First-principles data

A surface Cu atom (bonded to 9 Cu, and to In of the adsorbate; level with the adsorbate-free surface's top heavy atom; one of 3 alike) beside intact adsorbed (3-dimethylaminopropyl)dimethylindium on bare Cu(111) (coverage 1.14 per nm²) was studied in RPBE ΔSCF on r2SCAN+rVV10 geometries (remark: its lab check passed, but had no case like this; partly dissociated, with a bond stretched by over 18%; at best metastable, as a reacted form is lower), where its Cu 2p3/2 core-level binding energy relative to E_F (calibrated against one experimental peak) equals 932.66 eV and its ΔBE(Cu 2p3/2) vs. the substrate peak equals -0.15 eV.